Computed values

The band of the antisymmetric C-H stretch of CH3 bonded to Si (2 modes per cell) at the reacting site after the step SiH3CH3(g) → SiH2CH3* + H* (at two bonded surface atoms (bare Si and bare Si)) on Si(110) slab with H atoms on the remaining surface sites (1.3 nm² supercell) was studied in rev-vdW-DF2 (remark: not checked against measurements; the product may have lower forms), where its per-cell infrared absorption intensity for light polarized normal to the surface equals 2.1 km/mol.
Within r²SCAN+rVV10, the band of the antisymmetric Si-O stretch of O bonded to two Si (one mode per cell) at the reacting site after the step O-H* + Si2Cl6 → O-Si(SiCl3)Cl2* + HCl (SiCl3 = trichlorosilyl) on a-SiO₂ (4.1 OH/nm²) (1.5 nm² supercell) (remark: not checked against measurements; one small patch, and a learned potential made the glass; the product may have lower forms) is found to have a per-cell infrared absorption intensity for light polarized normal to the surface of 330 km/mol.